Computed values

P solute at the Σ9(114)[1-10] STGB in bcc W, lowest-energy interstitial site, one solute atom per 0.85 nm²
functional: DFT (r2SCAN)
remark: this method missed its lab check
segregation energy relative to a substitutional site in bulk W (negative = favorable segregation): -3.01 eV

sinoite (Si2N2O), Al_Si–H_i center, q = 0
functional: DFT (r2SCAN)
net atomic charge from Bader analysis for one O atom 3.5 Å from the center of the defect: -1.63 e
net atomic charge from Bader analysis for one N atom 3.6 Å from the center of the defect: -2.31 e
net atomic charge from Bader analysis for one Si atom 3.7 Å from the center of the defect: 3.13 e
net atomic charge from Bader analysis for one Si atom 4.1 Å from the center of the defect: 3.13 e